Simulation summary

1. BiCuSeO (space group P4/nmm), (100) slab, 5.9 Å film: DFT (PBE) surface energy 0.46 J/m2
2. Fe (space group Fm-3m), (111) slab, 9.8 Å film: DFT (PBEsol) (remark: doubtful) surface energy 3.13 J/m2; vs measured: Fe (phase not stated): mean surface energy = 2.1 J/m² (generally measured just below melting point)
3. Al2Se3 (space group Cc), (010) slab, 13.4 Å film: PBEsol+D3 (remark: doubtful: it includes the strain energy of another functional's geometry) surface energy 0.59 J/m2
4. CoPtSi2 (space group Pmc2_1), (010) slab, 11.8 Å film: DFT (r2SCAN) surface energy 2.23 J/m2
5. CuPt-ordered Ga2PAs (space group R3m), (11-20) surface, 6.0 Å film: PET-OMat-S (machine-learned potential) surface energy 0.66 J/m2
6. ScNbC2 (space group R-3m), (11-20) surface, 8.0 Å film: rev-vdW-DF2 (remark: doubtful: it includes the strain energy of another functional's geometry) surface energy 3.29 J/m2
7. Zr2RuFeSe2 (space group R3m), (11-20) surface, 8.4 Å film: RPBE (remark: doubtful: it includes the strain energy of another functional's geometry) surface energy 1.11 J/m2
8. ZrGaH3 (space group Cmcm), (001) slab, 8.2 Å film: DFT (LDA) (remark: doubtful: it includes the strain energy of another functional's geometry) surface energy 0.95 J/m2